Computed values

Q: What does DFT-PBEsol give for GdScO3 [Pnma] (-1% uniaxial strain along [001])?
A: The longest distance from Gd to its first shell of neighbours is 2.852 Å and the mean transverse strain is 0.314 %.